low-density amorphous InGaZnO₄ (4.75 g/cm³), O atom (bonded to 1 In, 1 Ga and 1 Zn; 3.86 Å from the defect) at an O vacancy (charge +2; the missing O was bonded to 1 In, 1 Ga and 1 Zn; nearest metals Zn at 2.3 Å, In at 3.3 Å, Ga at 3.3 Å and In at 3.6 Å) by HSE06 on r²SCAN geometries (remark: such values missed their lab check; a learned potential made the glass) → ¹⁷O QCC (C_Q) -6.48 MHz
amorphous SiO2 with 4.1 OH per nm², reaction O-H* + Hf(OiPr)4 → O-Hf(OiPr)3* + iPrOH (Hf(OiPr)4 = tetraisopropoxohafnium) at a full inhibitor layer of (dimethylamino)trimethylsilane (bound by SiMe3(NMe2) + H* → SiC3H9* + C2H7N; 2.8 per nm²), less one molecule per cell,, 1.45 nm² cell by r²SCAN+rVV10 (remark: not checked against measurements; crowded by its periodic images; from a constrained structure, not a true saddle; one patch of a glass that a learned potential made; the slab has a lower form) → energy barrier with respect to the adsorbed state 0.15 eV